We ran PET-OMat-S (machine-learned potential) on YCrF6 (Fm-3m) (using the YTiF6 cell parameters) and found that its lowest optical phonon at the zone centre (negative if imaginary) is 64.00 cm⁻¹.
When Rh2PtAl3 (P4/mmm) is calculated with vdW-DF3-opt1 (remark: doubtful: it includes the strain energy of another functional's geometry), the formation energy is -1.0 eV per atom.
When RhGaS (Pmn21) is calculated with GAM, the lowest optical phonon at the zone centre (negative if imaginary) is 78.60 cm⁻¹.
When Nb2Pt3 (I4/mmm) (using the Hf2Pt3 cell parameters) is calculated with AM05, the density of states within about 0.2 eV of the Fermi level is 1.071 states/eV per atom.
We ran r²SCAN on MgHf4InN2 (P-6m2) (using the MgTi4InN2 cell parameters) and found that its resistivity from phonons at 300 K (in the basal plane) is 31.95 μΩ cm, its resistivity from phonons at 300 K (along c) is 52.73 μΩ cm, its electron-phonon coupling constant λ is 0.443 and its electrons' mean free path at 300 K is 6.785 nm.
When Be2AuGaSe4 (I-42m) is calculated with DFT-LDA, the hole mass (harmonic mean over directions) is 0.241 m_e.
When TaVCN (P-3m1) is calculated with PET-MAD-S 1.6 (machine-learned potential), the bulk modulus is 259 GPa.
We ran LAK on BaRaZrSnO6 (F-43m) and found that its formation energy is -3.1 eV per atom.